PET-OMat-S (machine-learned potential) run on monoclinic Co3 Mo1 Ni1 V1 (C2) finished: volume per atom = 12 Å^3/atom
MACE-MPA-0 (machine-learned potential) run on cubic SrTiO3, substitutional Ta impurity at the Ti site, 1-in-7 replacement finished: energy of substitution = 0.0 eV